Simulation summary

Within ωB97X-D3(BJ), gaseous SiMe2(NCO)⁺ (singlet, cation of: (isocyanato)dimethylsilicon) is found to have a zero-point energy EZP of 2.392 eV.
Within ωB97X-D3(BJ), gaseous Al(OH)3⁺ (doublet, cation of: trihydroxoaluminium) is found to have a zero-point energy EZP of 1.068 eV, an ω_min (harmonic) of 176 cm-1 and an ω_max (harmonic) of 3992 cm-1.
gaseous GaCl3(py)⁺ (doublet, cation of: trichloro(pyridine)gallium) was studied in ωB97X-D3(BJ), where its zero-point energy EZP equals 2.623 eV.
gaseous SiH(NHMe)⁻ (doublet, anion of: hydrido(methylamido)silicon) was studied in ωB97X-D3(BJ) (remark: more diffuse functions might bind the anion more; the ion is at best metastable), where its zero-point energy EZP equals 1.634 eV, its ω_min (harmonic) equals 151 cm-1 and its ω_max (harmonic) equals 3585 cm-1.
Within ωB97X-D3(BJ), gaseous LaCl3(C2H4)⁺ (doublet, cation of: trichloro(ethylene)lanthanum) is found to have a zero-point energy EZP of 1.514 eV.
Within ωB97X-D3(BJ), gaseous CoClBr2⁻ (quartet, anion of: dibromochlorocobalt) is found to have a zero-point energy EZP of 0.068 eV.
gaseous Ta(OH)3 (name: trihydroxotantalum) was studied in ωB97X-D3(BJ), where its zero-point energy EZP equals 1.012 eV, its ω_min (harmonic) equals 134 cm-1 and its ω_max (harmonic) equals 4024 cm-1.
gaseous WClBr3⁺ (doublet, cation of: tribromochlorotungsten) was studied in ωB97X-D3(BJ), where its zero-point energy EZP equals 0.116 eV, its ω_min (harmonic) equals 62 cm-1 and its ω_max (harmonic) equals 477 cm-1.